First-principles data

Formula, Space group, Functional, Result
RbNaSeO4, #173, r2SCAN shifted to the HSE06 gap, direct absorption onset at α = 1 μm⁻¹ 6.74 eV; calculated absorption onset energy minus bandgap 0.98 eV; direct absorption onset at α = 10 μm⁻¹ 7.02 eV; α_dir(589 nm) 0.00 per μm; theoretical maximum power conversion efficiency of a 0.5 μm thick solar cell from direct absorption 0.0 %
Pd6PtZn, #225, r²SCAN, unscreened Drude plasma energy 6.37 eV; localized surface plasmon resonance quality factor −ε1/ε2 at 633 nm 1.1; solar absorptance at zero transmittance 24 %; VLT (10 nm film) 28 %; mean imaginary dielectric constant ε₂ due to interband transitions at wavelengths of 800 to 2500 nm 44
MgCoGe, #129, r²SCAN, real part of the dielectric constant at a wavelength of 633 nm -2.0; imaginary part of the dielectric constant at a wavelength of 633 nm 12
Ba3Ga2SnGe, Imm2, r²SCAN, elastic tensor component C11 78.7 GPa; elastic tensor component C12 16.0 GPa; elastic tensor component C13 17.0 GPa; elastic tensor component C22 66.2 GPa; elastic tensor component C23 20.6 GPa; elastic tensor component C33 62.5 GPa
TlCu2MnCl8, #2, HSE06, calculated band-gap energy 1.61 eV
Ta3PdAg, #107, r²SCAN, volume 17.1 Å³ per atom
BaTe3O7, P21/c, r²SCAN, G-modulus 19.7 GPa; tensile modulus 50.4 GPa; lateral contraction ratio ν 0.28; mass density 5.73 g/cm³; bulk modulus of elasticity 36.6 GPa; universal anisotropy 0.61
ilmenite-type CaSnO3, -, r²SCAN, electron DOS mass mde 0.39 m_0; 300 K effective density of conduction-band states NC 6.2e+18 cm^-3; energy offset of the second conduction band from the first 3.25 eV; mh* 3.6 m_0; mh* (DOS) 17 m_0; valence band effective density of states Nv at 300 K 1.7e+21 cm^-3